DFT results

1. Sn7C [#25], under uniaxial strain of +1.5% in the [001] direction, other dimensions fixed: PBEsol lowest ω_opt(Γ) (< 0 if imaginary) 32.88 cm⁻¹
2. gamma′-TiCo3, -2.4% (111) biaxial strain: MEAM (force field) lowest ω_opt(Γ) (< 0 if imaginary) 172.7 cm⁻¹
3. Cs2CuAuI6 [#139]: PBEsol lowest ω_opt(Γ) (< 0 if imaginary) 22.83 cm⁻¹
4. TaNbMo4 [P-3m1]: HSE06 lowest ω_opt(Γ) (< 0 if imaginary) 165.5 cm⁻¹
5. BiSbTe5 [#8], uniaxial strain ε = -1% along [010]: rVV10 lowest ω_opt(Γ) (< 0 if imaginary) 33.72 cm⁻¹
6. BaTiS3 [#12]: r²SCAN lowest ω_opt(Γ) (< 0 if imaginary) -168.4 cm⁻¹
7. LiTaOsPb [#216]: PET-OMat-S+D3(BJ) (machine-learned potential) lowest ω_opt(Γ) (< 0 if imaginary) 140.2 cm⁻¹
8. V6In2N [Fm-3m]: PBEsol lowest ω_opt(Γ) (< 0 if imaginary) 108.5 cm⁻¹
9. WNi3Ga2 [#123]: PET-OMat-S (machine-learned potential) lowest ω_opt(Γ) (< 0 if imaginary) 85.95 cm⁻¹
10. HfTi2N2 [#71]: PBEsol lowest ω_opt(Γ) (< 0 if imaginary) 158.7 cm⁻¹, electron-phonon mass enhancement parameter λ 0.304, electron mean free path (EMFP) at room temperature 8.243 nm
11. CsGeSbI6 [#149]: PBEsol lowest ω_opt(Γ) (< 0 if imaginary) 16.84 cm⁻¹
12. SrGaB2O6 [R-3]: HSE06 lowest ω_opt(Γ) (< 0 if imaginary) 80.57 cm⁻¹
13. TaPdGeSi [#31]: r²SCAN lowest ω_opt(Γ) (< 0 if imaginary) 69.87 cm⁻¹
14. Ag2CdZrS4 [#121]: PBEsol lowest ω_opt(Γ) (< 0 if imaginary) 30.27 cm⁻¹, average ε∞ 7.383, directionally averaged long-wavelength refractive index 2.717
15. La2Hf2O7 [C2/m]: MACE-MPA-0 (machine-learned potential) lowest ω_opt(Γ) (< 0 if imaginary) 72.30 cm⁻¹
16. VPd [#123]: MACE-MPA-0 (machine-learned potential) lowest ω_opt(Γ) (< 0 if imaginary) 127.1 cm⁻¹
17. Ti2In [#63]: PET-MAD-S 1.6 (machine-learned potential) lowest ω_opt(Γ) (< 0 if imaginary) 71.51 cm⁻¹
18. SrMg2Hf2O7 [#139]: r²SCAN lowest ω_opt(Γ) (< 0 if imaginary) 51.54 cm⁻¹, average ε∞ 3.797, directionally averaged long-wavelength refractive index 1.949, linear birefringence (e-ray index minus o-ray index) -0.041
19. Sn3CGe2 [I-4m2]: HSE12s lowest ω_opt(Γ) (< 0 if imaginary) 54.36 cm⁻¹
20. TiPtSi [#216]: PBEsol lowest ω_opt(Γ) (< 0 if imaginary) 258.4 cm⁻¹, average lattice thermal conductivity at room temperature 32.24 W/m-K, isotropic average of the lattice thermal conductivity tensor at room temperature in the absence of isotopic disorder 33.80 W/m-K
21. PbGe4C [#156], lattice fixed to that of SnGe4C: HSE06 lowest ω_opt(Γ) (< 0 if imaginary) 34.19 cm⁻¹
22. In3Ga4P6As [#160]: HSE06 lowest ω_opt(Γ) (< 0 if imaginary) 36.63 cm⁻¹
23. Li2SrTiO4 [#121]: PBEsol+D3(BJ) lowest ω_opt(Γ) (< 0 if imaginary) 191.2 cm⁻¹, average ε∞ 3.771, directionally averaged long-wavelength refractive index 1.942, linear birefringence (e-ray index minus o-ray index) 0.033
24. Sc2In3Ga3N8 [#156]: PBEsol lowest ω_opt(Γ) (< 0 if imaginary) 41.47 cm⁻¹
25. ordered HgS0.75Te0.25 [#8]: Stillinger-Weber (force field) lowest ω_opt(Γ) (< 0 if imaginary) 46.13 cm⁻¹
26. ZrAuAl [F-43m]: r²SCAN lowest ω_opt(Γ) (< 0 if imaginary) 192.8 cm⁻¹
27. ordered SnS1.5Se0.5 [#2], +1.6% biaxial strain in (100), no Poisson relaxation: r2SCAN+D3(BJ) lowest ω_opt(Γ) (< 0 if imaginary) 69.14 cm⁻¹
28. Nb2CdCl6 [C2/m]: rVV10 lowest ω_opt(Γ) (< 0 if imaginary) 44.13 cm⁻¹
29. Ru2CoAl4 [#166]: r²SCAN lowest ω_opt(Γ) (< 0 if imaginary) 109.5 cm⁻¹
30. Rh3PtAl4 [#47]: PBEsol lowest ω_opt(Γ) (< 0 if imaginary) 96.03 cm⁻¹
31. MnCoAl [#129]: PET-OMat-S (machine-learned potential) lowest ω_opt(Γ) (< 0 if imaginary) 147.2 cm⁻¹
32. Ta2Cu [#69]: HSE06 lowest ω_opt(Γ) (< 0 if imaginary) 88.78 cm⁻¹